[DFT-PBEsol] VSn2 (space group Fddd), (010) surface: E_surf = 1.21 J m-2